Simulation summary

Compound  Case  Functional  Remark  Excess specific resistance relative to the clean boundary [fΩ m²]  RA product [fΩ m²]  Mean electron reflection probability [%]  Area-normalised Landauer conductance, G/A [×10¹⁵ S/m²]
N at the symmetric Σ9 (221)[1-10] tilt GB in Mo (bcc)  interstitial solute, areal density 3.36 nm⁻²  PBEsol + Landauer transport  the same calculation in r2SCAN missed its lab check on pure metals' clean boundaries; may not be converged  0.224  1.07  57.0  0.5323